monoclinic PbMg15W8O40 (Cm, monoclinic); r²SCANh; volume 12 Å³/atom
tetragonal Ba24NiSn7O40 (I-4, tetragonal); r2SCAN meta-GGA; energy of formation -2.5 eV/atom